[HSE06] Fe5CoNi4 (space group P4/m), (110) surface, 7.9 Å film: density of states within about 0.2 eV of the Fermi energy = 0.309 states/eV per atom, near-EF spin polarization = -25.11 %, highest spin magnetic moment among all atomic sites = 3.390 Bohr magnetons